Calculated properties

Mg4Te3Se (Pmm2) | HSE06+BSE | refractive index at 589 nm with excitons 2.626
rhombohedral SrClBr (R-3m), in the BaClBr lattice | HSE06+BSE | refractive index at 589 nm with excitons 1.866
Ruddlesden-Popper Ba2SnO4 (I4/mmm) | HSE06+BSE | refractive index at 589 nm with excitons 2.134
tetragonal ScInN2 (P-4m2), uniaxial [001] strain of -0.75% | HSE06+BSE | refractive index at 589 nm with excitons 2.804